Simulation summary

compound  symmetry  case  theory  remark  result
amorphous HfO2 on amorphous InGaZnO4  -  O atom (bonded to 1 O at 1.48 Å and 3 Hf at 2.18 to 2.66 Å; 5.3 Å from the defect's centre; 4.0 Å into the amorphous HfO2 from the interface) at an O vacancy with added 2 F (charge +2; 0.9 Å into the amorphous HfO2 from the interface) in a stack  PBEsol ΔSCF on HSE06 geometries  atoms' shifts narrowly missed their lab check; one small model of the interface; includes a wider rearrangement of the stack; atoms move off their sites; a final state kept from drawing electrons into an empty level  O 1s BE shift vs. the same atom without the defect 2.76 eV; initial-state contribution to the O 1s core-level shift relative to the same atom without the defect 2.66 eV; final-state contribution to the O 1s core-level shift relative to the same atom without the defect 0.10 eV
Ge  -  interstitial arsenic, in the lowest-energy configuration along its migration path  DFT-PBEsol  a rival form or path lies close; the same calculation in r2SCAN missed its lab check  trace of the relaxation volume tensor for q = +1, EF at the VBM 29.7 Å3; relaxation volume for q = +1, EF at the CBM 36.7 Å3
wurtzite AlN with Er on 8.33% of the cation sites  -  stress-free, one quasi-random Al44Er4N48 cell, lowest unconstrained path found for polarization reversal in 48 formula units  DFT-PBEsol  not checked against measurements  activation barrier for ferroelectric switching 73.3 meV per formula unit
gas-phase dissociative electron attachment e⁻ + Mo(NtBu)Cl → MoCl + NtBu⁻  -  -  r²SCAN-D4//ωB97X-D3(BJ)  not checked against measurements  thermodynamic energy threshold E_thr at 0 K 4.27 eV
a-Si₃N₄ with 4.3 NH₂/nm² and 4.3 NH/nm²  -  1,3-diisopropylimidazol-2-ylidene adsorbed, supercell area of 2.33 nm²  r²SCAN+rVV10  not checked against measurements; one patch of a glass that a learned potential made; the slab has a lower form  molecular ΔE_ads (negative for binding) -1.09 eV
reactant complex of the gas-phase ligand exchange Rh(cod)Cp + AlCl3 → Rh(cod)Cl + AlCpCl2  -  singlet; cod: 1,5-cyclooctadiene  PBE0-D3(BJ)//ωB97X-D3(BJ)  not checked against measurements  relative enthalpy at 298 K (vs. separated reactants) -86.3 kJ/mol
α-cristobalite SiO2(101) with 2.4 OSiMe3 and 2.4 OH per nm²  -  recoil ejection of H from the surface, topmost H, bonded to 1 surface C atom, initial velocity along the outward normal, 1.63 nm² supercell, T = 0 K  HSE06 on r²SCAN geometries  not checked against measurements  frozen-geometry removal energy E_rem of neutral H 4.87 eV
aqueous-phase conversion of [Zn(C₂H₄NO₂)(H₂O)₄]⁺ to [Zn(C₂H₄NO₂)(OH)(H₂O)₃] with release of H⁺  -  ligand, in any protonation state: glycinate  DLPNO-CCSD(T)/CBS//B3LYP-D4 plus ωB97M-V/SMD solvation with no outer waters and a literature proton hydration energy  the same calculation in ωB97M-V/SMD missed its lab check; the method's mean absolute error on like measurements is 4.4 log units  negative base-10 logarithm of the acid dissociation constant at 25 °C 11.1
InGaZnO₄  P2/m, no. 10  rhenium dopant on a gallium site, Ga and Zn ordered in rows, charge +3, spin 1/2, about Cs symmetry, nucleus: In with 6 O at 2.14 to 2.38 Å, 3.74 Å from the atom with the most spin  DFT-HSE06  the isotropic part lacks core polarization  principal ¹¹⁵In hyperfine coupling constant of smallest magnitude 15.6 MHz; A(¹¹⁵In) principal value (second largest in magnitude) 16.2 MHz; A(¹¹⁵In) principal value (largest in magnitude) 27.9 MHz
gas-phase reaction MoCpH(CO)3 + H2 → MoH2(CO)3 + CpH  -  -  ωB97M-V//PBE0-D3(BJ)  not checked against measurements; the saddle lies below the separated products; oxidative addition wasn't searched  one-step activation enthalpy at 298 K relative to the separated reactants 258.7 kJ/mol; activation Gibbs energy ΔG‡ at 298 K and 1 bar for a single step, with separated reactants as the zero of energy 292 kJ/mol; activation Gibbs energy ΔG‡ at 500 K and 1 bar for a single step, with separated reactants as the zero of energy 317 kJ/mol; activation Gibbs energy ΔG‡ at 700 K and 1 bar for a single step, with separated reactants as the zero of energy 342 kJ/mol
gas-phase ion-pair formation e⁻ + AlMe2Br → AlMe2⁺ + Br⁻ + e⁻  -  -  PBE0-D3(BJ)//ωB97X-D3(BJ)  not checked against measurements  thermodynamic energy threshold E_thr at 0 K 7.42 eV
gas-phase dissociative ionization e⁻ + SiF2(NHtBu) → SiF(NHtBu)⁺ + F + 2 e⁻  -  -  PBE0-D3(BJ)//ωB97X-D3(BJ)  not checked against measurements  thermodynamic energy threshold E_thr at 0 K 13.04 eV
gaseous Zn(SiH3)2  -  name: bis(silyl)zinc  binary-encounter-Bethe (BEB) theory on Hartree-Fock orbitals with an ωB97M-V threshold  not checked against measurements  electron-impact total ionization cross section (TICS) at 10 eV 0.298 Å²; electron-impact total ionization cross section (TICS) at 12 eV 0.865 Å²; electron-impact total ionization cross section (TICS) at 15 eV 2.77 Å²; electron-impact total ionization cross section (TICS) at 20 eV 5.80 Å²; electron-impact total ionization cross section (TICS) at 30 eV 9.65 Å²; electron-impact total ionization cross section (TICS) at 50 eV 12.0 Å²
Sc-substituted wurtzite ZnO (cation-site fraction 4.17%) with compensating cation vacancies (cation-site fraction 2.08%)  -  unstressed, one Zn₄₅Sc₂O₄₈ SQS, uniform polarity inversion across the flat-layer hexagonal state  DFT-r2SCAN  not checked against measurements  activation barrier for ferroelectric switching 88.6 meV per formula unit; energy of the switched state referenced to the as-built state, dopants staying on the same sites -0.3 meV per formula unit
loss of one O atom from adsorbed CHCO to the Rh(111) surface, leaving CHC* and O*, at an oxygen precoverage of 6.0 atoms per nm²  -  A = 1.01 nm²  RPBE//rev-vdW-DF2  the barrier may be too high, as the path starts above the reactants' lowest state; the layer rearranges into a higher form than its reference, and a lower one may exist  reaction barrier measured from the adsorbed reactant 2.76 eV; Ea,rev (from separately adsorbed products) 1.34 eV; ΔEa,app (covered − clean), with gas-phase reference states 1.31 eV
gas-phase reaction WCl6 + HF → WFCl5 + HCl  -  -  CCSD(T)//PBE0-D3(BJ)  -  enthalpy of reaction at 298 K -23.1 kJ/mol